[r2SCAN+rVV10] AlSiSe3 (P-31m, #162), absolute temperature 600 K: median phonon group velocity (heat-carrying modes, minimum-κ direction) = 1.9 km/s, median relaxation time of heat-carrying phonons along the lowest-κ direction = 25 ps
[r2SCAN+rVV10] Al2CaSe4 (Cccm, #66), absolute temperature 300 K: median phonon group velocity (heat-carrying modes, minimum-κ direction) = 1.6 km/s, median relaxation time of heat-carrying phonons along the lowest-κ direction = 6.0 ps